[r2SCAN+U] BaFeSi4O10 in P4/ncc: electrons per atom (filled shells, O 2p) = 5.2, band centre from the valence band top (filled shells, O 2p) = -4.35 eV
[DFT (r2SCAN)] Ag3ZnAl6 in P-3m1, #164: electrons per atom (filled shells, Ag 4d) = 9.8, band centre from the Fermi level (filled shells, Ag 4d) = -5.85 eV, electrons per atom (filled shells, Zn 3d) = 10, band centre from the Fermi level (filled shells, Zn 3d) = -7.95 eV, electrons per atom (filled shells, Al 3p) = 2.3, band centre from the Fermi level (filled shells, Al 3p) = -4.35 eV
[DFT (r2SCAN)] SrAgZnAl2 in Imm2: electrons per atom (filled shells, Ag 4d) = 9.8, band centre from the Fermi level (filled shells, Ag 4d) = -5.19 eV, electrons per atom (filled shells, Zn 3d) = 10, band centre from the Fermi level (filled shells, Zn 3d) = -7.43 eV, electrons per atom (filled shells, Al 3p) = 2.8, band centre from the Fermi level (filled shells, Al 3p) = -2.47 eV
[DFT (r2SCAN)] Ti2AgAu in P4mm, #99: electrons per atom (filled shells, Ti 3d) = 2.9, band centre from the Fermi level (filled shells, Ti 3d) = -1.42 eV, electrons per atom (filled shells, Ag 4d) = 9.7, band centre from the Fermi level (filled shells, Ag 4d) = -5.35 eV, electrons per atom (filled shells, Au 5d) = 9.6, band centre from the Fermi level (filled shells, Au 5d) = -5.22 eV
[DFT (r2SCAN)] Sm3Ga5O12 garnet: electrons per atom (filled shells, Sm 5d) = 1.2, band centre from the valence band top (filled shells, Sm 5d) = -2.26 eV, electrons per atom (filled shells, Ga 4s) = 0.5, band centre from the valence band top (filled shells, Ga 4s) = -5.25 eV, electrons per atom (filled shells, Ga 4p) = 0.8, band centre from the valence band top (filled shells, Ga 4p) = -2.93 eV
[DFT (r2SCAN)] Ca3Er2UN6 in C2/m, #12: electrons per atom (filled shells, Er 5d) = 1.6, band centre from the valence band top (filled shells, Er 5d) = -1.80 eV, electrons per atom (filled shells, U 6d) = 2.0, band centre from the valence band top (filled shells, U 6d) = -2.31 eV, electrons per atom (filled shells, U 5f) = 2.6, band centre from the valence band top (filled shells, U 5f) = -0.97 eV
[DFT (r2SCAN)] La2Ni3PdSb4 in P-4m2, #115: electrons per atom (filled shells, La 5d) = 2.3, band centre from the Fermi level (filled shells, La 5d) = -2.74 eV, electrons per atom (filled shells, La 4f) = 0.2, band centre from the Fermi level (filled shells, La 4f) = -1.76 eV, electrons per atom (filled shells, Ni 3d) = 9.0, band centre from the Fermi level (filled shells, Ni 3d) = -1.92 eV
[DFT (r2SCAN)] La2Pt4Ga3 in Cmce, #64: electrons per atom (filled shells, La 5d) = 2.1, band centre from the Fermi level (filled shells, La 5d) = -3.22 eV, electrons per atom (filled shells, La 4f) = 0.2, band centre from the Fermi level (filled shells, La 4f) = -2.52 eV, electrons per atom (filled shells, Pt 5d) = 8.9, band centre from the Fermi level (filled shells, Pt 5d) = -3.67 eV
[DFT (r2SCAN)] Au2GeP2 in C2/m, #12: electrons per atom (filled shells, P 3p) = 3.6, band centre from the Fermi level (filled shells, P 3p) = -4.28 eV
[DFT (r2SCAN)] Co5As2 in P63cm: electrons per atom (filled shells, Co 3d) = 7.9, band centre from the Fermi level (filled shells, Co 3d) = -2.05 eV, electrons per atom (filled shells, As 4s) = 1.6, band centre from the Fermi level (filled shells, As 4s) = -12.86 eV, electrons per atom (filled shells, As 4p) = 3.8, band centre from the Fermi level (filled shells, As 4p) = -5.53 eV
[r2SCAN+rVV10] C3H4N2O2 in C2/c: electrons per atom (filled shells, C 2p) = 2.2, band centre from the valence band top (filled shells, C 2p) = -5.60 eV, electrons per atom (filled shells, H 1s) = 0.6, band centre from the valence band top (filled shells, H 1s) = -6.30 eV, electrons per atom (filled shells, O 2p) = 4.7, band centre from the valence band top (filled shells, O 2p) = -2.92 eV
[r2SCAN+rVV10] Cs2NaBiBr6 in P2_1/c, #14: electrons per atom (filled shells, Cs 5p) = 6.0, band centre from the valence band top (filled shells, Cs 5p) = -6.62 eV, electrons per atom (filled shells, Bi 6s) = 2.0, band centre from the valence band top (filled shells, Bi 6s) = -9.12 eV, electrons per atom (filled shells, Bi 6p) = 2.0, electrons per atom (filled shells, Br 4p) = 5.6
[DFT (r2SCAN)] La4ZnIn2 in R-3m, #166: electrons per atom (filled shells, In 5s) = 1.2, band centre from the Fermi level (filled shells, In 5s) = -5.28 eV, electrons per atom (filled shells, In 5p) = 2.3, band centre from the Fermi level (filled shells, In 5p) = -1.16 eV
[r2SCAN+U+rVV10] KHgMnCl5 in C2/c, #15: electrons per atom (filled shells, Cl 3p) = 5.6, band centre from the valence band top (filled shells, Cl 3p) = -1.94 eV
[DFT (r2SCAN)] Ta3V8Mo in P3m1, #156: electrons per atom (filled shells, Ta 5d) = 4.0, band centre from the Fermi level (filled shells, Ta 5d) = -1.68 eV, electrons per atom (filled shells, V 3d) = 4.0, band centre from the Fermi level (filled shells, V 3d) = -1.43 eV, electrons per atom (filled shells, Mo 4d) = 5.3, band centre from the Fermi level (filled shells, Mo 4d) = -1.88 eV
[DFT (r2SCAN)] Y3PtAg2In3 in P-62m, #189: electrons per atom (filled shells, Y 4d) = 2.0, band centre from the Fermi level (filled shells, Y 4d) = -2.09 eV, electrons per atom (filled shells, Pt 5d) = 9.0, band centre from the Fermi level (filled shells, Pt 5d) = -3.39 eV, electrons per atom (filled shells, Ag 4d) = 9.7, band centre from the Fermi level (filled shells, Ag 4d) = -5.34 eV